First-principles data

YSi$_{2}$TaO$_{8}$ (#119)
functional: r²SCAN
frequency of the lowest Γ-point optical mode (negative values denote imaginary frequencies): 122.4 1/cm
average electronic part of the relative permittivity: 3.872
direction-averaged n(0): 1.968
signed birefringence (n$_{ε}$ − n$_{ω}$): 0.082